Calculated properties

Q: What does r²SCAN give for Li2Zr2Pt2GaAl in P-4m2?
A: The number of electrons in occupied 4p states per Ga atom is 2.8, the VBM-referenced center of mass of the occupied Ga 4p partial DOS is -2.19 eV, the number of electrons in occupied 3p states per Al atom is 2.7 and the VBM-referenced center of mass of the occupied Al 3p partial DOS is -2.17 eV.

Task: estimate the r²SCAN+rVV10 result for C9H21O4P in P63, hexagonal.
Answer: number of electrons in occupied 2p states per C atom 3.1, VBM-referenced center of mass of the occupied C 2p partial DOS -4.30 eV, number of electrons in occupied 1s states per H atom 0.7, VBM-referenced center of mass of the occupied H 1s partial DOS -4.78 eV, number of electrons in occupied 3p states per P atom 1.9 and VBM-referenced center of mass of the occupied P 3p partial DOS -4.97 eV

Task: estimate the r²SCAN result for PdRhTa in Cmcm, orthorhombic.
Answer: number of electrons in occupied 5d states per Ta atom 3.7, EF-referenced center of mass of the occupied Ta 5d partial DOS -3.33 eV, number of electrons in occupied 4d states per Rh atom 8.2, EF-referenced center of mass of the occupied Rh 4d partial DOS -3.33 eV, number of electrons in occupied 4d states per Pd atom 9.2 and EF-referenced center of mass of the occupied Pd 4d partial DOS -3.60 eV

Task: estimate the r²SCAN result for Ni12ScB6 in R-3m, rhombohedral.
Answer: number of electrons in occupied 3d states per Sc atom 1.7, EF-referenced center of mass of the occupied Sc 3d partial DOS -2.44 eV, number of electrons in occupied 3d states per Ni atom 8.8, EF-referenced center of mass of the occupied Ni 3d partial DOS -2.54 eV, number of electrons in occupied 2p states per B atom 2.7 and EF-referenced center of mass of the occupied B 2p partial DOS -4.77 eV